First-principles data

Calculations on a (110) slab of SnAuCu (space group F-43m) (10.7 Å thick film) with optB86b-vdW (remark: doubtful: it includes the strain energy of another functional's geometry) yield a surface energy of 0.9 J/m².
With LDA, we obtain for a slab model of the (110) surface of Ni4Pd (around 8 Å thick, {210} surface in the parent cubic setting, substitutional Co on the outermost Ni sites) a magnetic moment of 0.9 μB per atom.